Task: estimate the r²SCAN result for a Ga atom (neighbours O at 1.82, 1.83 and 1.85 Å; H at 1.63 Å; nearest metal Zn at 3.10 Å; 1.63 Å from the defect) at an O vacancy holding one H (charge +1; as H on metal; the missing O was bonded to 1 Ga and 2 Zn; nearest metals Zn at 2.1 Å, Ga at 2.2 Å, Zn at 2.5 Å, Zn at 3.3 Å and Ga at 3.8 Å) in amorphous InGaZnO4 of low density (5.53 g/cm³) (remark: such values missed their lab check; a learned potential made the glass; includes a lasting rearrangement of the glass).
Answer: ⁷¹Ga quadrupole coupling C_Q (eQV_zz/h) 9.2 MHz and quadrupole asymmetry parameter η 0.76